Calculated properties

Y$_3$Mn$_4$Ga$_4$ (Immm, orthorhombic) by DFT (PBE) → magnetic moment 0.00 μB/atom